DFT results

When Fe5Ni (P-3m1) is calculated with r²SCAN, the shear modulus μ is 91 GPa and the Young's modulus (Y) is 235 GPa.

We ran r²SCAN on dicobalt silicide (Co2Si) (Pnma) and found that its shear modulus μ is 117 GPa and its Young's modulus (Y) is 302 GPa. In the lab, Co2Si (Pnma) shows a Young's modulus of 150 GPa.

When Co3Ni (Pm-3m) is calculated with r²SCAN, the shear modulus μ is 87 GPa and the Young's modulus (Y) is 230 GPa.

When Zn4Se3S (P-43m) is calculated with r²SCAN, the shear modulus μ is 31 GPa and the Young's modulus (Y) is 81 GPa.

We ran r²SCAN on SnGe7 (P-43m) and found that its shear modulus μ is 48 GPa and its Young's modulus (Y) is 115 GPa.

When Fe5Ir3 (Cmmm) is calculated with r²SCAN, the shear modulus μ is 114 GPa and the Young's modulus (Y) is 295 GPa.

We ran r²SCAN on Ti2TaC2 (C2/c) and found that its shear modulus μ is 137 GPa and its Young's modulus (Y) is 335 GPa.

We ran r2SCAN+rVV10 on In4SbAs3 (P-43m) and found that its shear modulus μ is 26 GPa and its Young's modulus (Y) is 68 GPa.

We ran r2SCAN+rVV10 on In5P3S3 (Pmm2) and found that its shear modulus μ is 18 GPa and its Young's modulus (Y) is 46 GPa.

When Ni4Cu3Si (I4/mmm) is calculated with r²SCAN, the shear modulus μ is 69 GPa and the Young's modulus (Y) is 186 GPa.

When TaPd (P4/nmm) is calculated with r²SCAN, the shear modulus μ is 78 GPa and the Young's modulus (Y) is 210 GPa.

When WAl (P4/nmm) is calculated with r²SCAN, the shear modulus μ is 124 GPa and the Young's modulus (Y) is 308 GPa.

When Th2Co2Tl (Cmmm) is calculated with r²SCAN, the shear modulus μ is 31 GPa and the Young's modulus (Y) is 85 GPa.

When Sr2PdSn6 (P-3m1) is calculated with r²SCAN, the shear modulus μ is 21 GPa and the Young's modulus (Y) is 55 GPa.

When Ta2Ga (P42/mnm) is calculated with r²SCAN, the shear modulus μ is 105 GPa and the Young's modulus (Y) is 267 GPa.

We ran r²SCAN on CaLaAg4 (Imm2) and found that its shear modulus μ is 17 GPa and its Young's modulus (Y) is 46 GPa.

We ran r²SCAN on Ba2YPaO6 (Fm-3m) and found that its shear modulus μ is 65 GPa and its Young's modulus (Y) is 167 GPa.